Computed values

tetragonal Ag2 B1 In1 S4 in I-4, #82 by GGA-PBEsol -> formation energy -0.37 eV per atom
orthorhombic Fe6 Ge6 Ni1 in Immm, #71 by r²SCAN -> formation energy 0.03 eV per atom
hexagonal Au1 Ni1 S2 in P6$_{3}$/mmc, #194 by optPBE-vdW (remark: doubtful: it includes the strain energy of another functional's geometry) -> formation energy -0.32 eV per atom
orthorhombic Ba3 Ni1 in Cmmm, #65 by GGA-PBEsol -> formation energy 0.05 eV per atom
Co5Zn3 in Cmmm by MACE-MPA-0 (machine-learned potential) -> formation energy 0.05 eV per atom
tetragonal Mn1 Ni5 Pt4 in P4/m, #83 by GGA-PBEsol (remark: doubtful) -> formation energy -0.04 eV per atom
tetragonal Ba2 Hg1 N1 Pt1 in P4/mmm, #123 by GGA-PBEsol -> formation energy -0.64 eV per atom
monoclinic Bi1 Lu1 O7 Si2 in C2, #5 by HSE -> formation energy -2.78 eV per atom
tetragonal Ni1 Si2 V5 in P-4m2, #115 by RPA@r2SCAN -> formation energy -0.39 eV per atom
Ir2RhAl4 in R-3m by HSE -> formation energy -1.07 eV per atom
rhombohedral B1 In6 P2 Sb5 in R3m, #160 by PET-MAD-S 1.6 (machine-learned potential) -> formation energy 0.02 eV per atom
tetragonal Ag1 Cu1 in P4/mmm, #123 by GGA-PBEsol -> formation energy 0.10 eV per atom
cubic In2 Pb1 in Fm-3m, #225 by r2SCAN+D3(BJ) (remark: doubtful: it includes the strain energy of another functional's geometry) -> formation energy 0.11 eV per atom
cubic Ca2 Nb1 O6 Sc1 in Fm-3m, #225 by SevenNet-l3i5 (machine-learned potential) -> formation energy -2.95 eV per atom
rhombohedral Br1 P1 Pb1 Sr1 in R3m, #160 by r2SCAN+rVV10 -> formation energy -1.35 eV per atom
orthorhombic Ag1 Na1 Sc2 Te4 in Ima2, #46 by GGA-PBEsol -> formation energy -0.90 eV per atom
hexagonal Mo3 S2 Se6 Sn1 in P-6m2, #187 by HSE06+D3(BJ) (remark: doubtful: it includes the strain energy of another functional's geometry) -> formation energy -0.55 eV per atom
tetragonal Li1 Na2 Sb1 Se4 in I-4, #82 by WC (remark: doubtful: it relaxed to a cell whose proportions differ from the given one's by over 8%) -> formation energy -0.70 eV per atom
rhombohedral Ir4 Mg3 V1 in R-3m, #166 by vdW-DF3-opt1 (remark: doubtful: it includes the strain energy of another functional's geometry) -> formation energy -0.43 eV per atom
ZnHg4Se2Te3 in Cm by GGA-PBEsol -> formation energy -0.22 eV per atom
tetragonal Al5 Ru1 Sc1 in P4/mmm, #123 by PET-OMat-S (machine-learned potential) -> formation energy -0.52 eV per atom
tetragonal B1 Pt1 in I4$_{1}$/amd, #141 by GGA-PBEsol -> formation energy 0.10 eV per atom
rhombohedral Au2 Cu1 Ge4 in R-3m, #166 by r2SCAN+rVV10 -> formation energy 0.16 eV per atom
orthorhombic C3 Ca2 in Pnnm, #58 by HSE -> formation energy -0.14 eV per atom